First-principles data

| formula | symmetry | case | theory | remark | result |
|---|---|---|---|---|---|
| Ga₄NP₂As | Pm | selenium substituting for nitrogen, site fraction 1/4 | DFT-HSE06 | doubtful: it includes the strain energy of another functional's geometry | substitutional energy -0.99 eV |
| AlV₆Ge | Pm3̄ | gallium substituting for germanium, site fraction 1/4 | r²SCAN+rVV10 | - | substitutional energy 0.65 eV |
| GaPd₂CaGe | P4/nmm | neutral gallium self-interstitial, 30-atom supercell | optB88-vdW | - | DOS within ~0.4 eV of EF 0.481 states/eV per atom |
| V2Ru2Ga | Cmcm | (110) surface, 8.9 Å film | DFT-r2SCAN | - | work function Φ 3.79 eV |
| Mn2ZrGe2 | I4/mmm | (100) surface, 7.5 Å film | DFT-PBEsol | - | magnetic moment 0.81 μ_B/atom |
| BiBa₇Sb₂O₂ | I4/mmm | neutral vacant oxygen site, 24-atom supercell | DFT-r2SCAN | - | DOS within ~0.4 eV of EF 0.670 states/eV per atom |
| Zn₂La₃(1 0 1) | I4/mmm | 11.0 Å slab | r²SCAN+SOC | - | work function Φ 3.16 eV |
| In₅CoLa | P4/mmm | manganese substituting for cobalt, site fraction 1/4 | r²SCAN+rVV10 | doubtful | DOS within ~0.4 eV of EF 0.466 states/eV per atom; electron spin polarization in an energy window around EF 4.38 %; total magnetization of the cell 2.225 Bohr magnetons; largest single-site spin moment (m_max) 3.766 Bohr magnetons |
| AuRh₂Hf₂(1 0 0) | P4/mbm | 11.0 Å slab | HSE12 | doubtful | DOS within ~0.2 eV of EF 0.370 states/eV per atom |
| M'-TaLuO₄ | P2/c | molybdenum substituting for lutetium, site fraction 1/4 | DFT-r2SCAN | - | substitutional energy 6.16 eV |
| Pd₂Pt₄V(0 0 1) | C2/m | 12.2 Å slab | DFT-r2SCAN | - | mean nearest-neighbour distance 2.608 Å; slab thickness between the outermost nuclei 10.73 Å; smallest interatomic separation 2.484 Å |
| Sc₄YN₅ | I4/m | - | PET-MAD-S 1.6+D3(BJ) (machine-learned potential) | - | lowest zone-center optical phonon frequency (negative if imaginary) 211.7 cm⁻¹ |
| ordered MoVS₁.₅Se₂.₅ | P3m1 | bismuth substituting for vanadium (next to 6 Se), site fraction 1/6 | PBEsol+DMFT | - | highest long-lived on-site d-electron moment in the paramagnetic (PM) phase 0.596 Bohr magnetons; highest instantaneous on-site magnetic moment of the d electrons 1.869 Bohr magnetons |
| Pt₃CaP(1 0 0) | I4mm | 8.0 Å slab | rev-vdW-DF2 | - | DOS within ~0.2 eV of EF 0.397 states/eV per atom |
| Ga₄In₂TeS₃Se₂ | Cm | - | PET-OMat-S+D3(BJ) (machine-learned potential) | - | volume per atom 25.4 A^3/atom |
| MoNbTi | P3m1 | - | HSE03+SOC | - | DOS within ~0.2 eV of EF 0.910 states/eV per atom; mean magnitude of the group velocity on the Fermi surface 3.979 10⁵ m/s |